Simulation summary

According to r2SCAN, Sc$_5$Ru$_4$Cu (P4/mmm) has a ratio of absorption cross-section to particle volume for a small sphere suspended in water at wavelengths of 400 to 700 nm of 15 μm²/μm³ and a ratio of absorption cross-section to particle volume for a small sphere suspended in water at wavelengths of 700 to 1350 nm of 8.6 μm²/μm³.
At the r2SCAN level, CaSc$_3$Se$_4$ (Cmmm) shows a ratio of absorption cross-section to particle volume for a small sphere suspended in water at wavelengths of 400 to 700 nm of 18 μm²/μm³ and a ratio of absorption cross-section to particle volume for a small sphere suspended in water at wavelengths of 700 to 1350 nm of 27 μm²/μm³.
According to r2SCAN, Ti$_2$CrNiRh$_2$Al$_2$ (P$\bar{4}$m2) has a ratio of absorption cross-section to particle volume for a small sphere suspended in water at wavelengths of 400 to 700 nm of 11 μm²/μm³ and a ratio of absorption cross-section to particle volume for a small sphere suspended in water at wavelengths of 700 to 1350 nm of 4.2 μm²/μm³.
According to r2SCAN, Hf$_2$WB$_6$ (P6/mmm) has a ratio of absorption cross-section to particle volume for a small sphere suspended in water at wavelengths of 400 to 700 nm of 20 μm²/μm³ and a ratio of absorption cross-section to particle volume for a small sphere suspended in water at wavelengths of 700 to 1350 nm of 4.6 μm²/μm³.
According to r2SCAN, Mg$_3$AgAu$_2$ (P$\bar{3}$m1) has a ratio of absorption cross-section to particle volume for a small sphere suspended in water at wavelengths of 400 to 700 nm of 8.4 μm²/μm³ and a ratio of absorption cross-section to particle volume for a small sphere suspended in water at wavelengths of 700 to 1350 nm of 2.5 μm²/μm³.
At the r2SCAN level, Ba$_2$Mg$_6$In$_3$ (P$\bar{6}$2m) shows a ratio of absorption cross-section to particle volume for a small sphere suspended in water at wavelengths of 400 to 700 nm of 20 μm²/μm³ and a ratio of absorption cross-section to particle volume for a small sphere suspended in water at wavelengths of 700 to 1350 nm of 7.1 μm²/μm³.
At the r2SCAN level, La$_2$NiPdAs$_2$ (P$\bar{6}$m2) shows a ratio of absorption cross-section to particle volume for a small sphere suspended in water at wavelengths of 400 to 700 nm of 14 μm²/μm³ and a ratio of absorption cross-section to particle volume for a small sphere suspended in water at wavelengths of 700 to 1350 nm of 3.8 μm²/μm³.
At the r2SCAN level, Cu$_3$Ag$_2$Ga$_8$ (P2/m) shows a ratio of absorption cross-section to particle volume for a small sphere suspended in water at wavelengths of 400 to 700 nm of 9.0 μm²/μm³ and a ratio of absorption cross-section to particle volume for a small sphere suspended in water at wavelengths of 700 to 1350 nm of 2.6 μm²/μm³.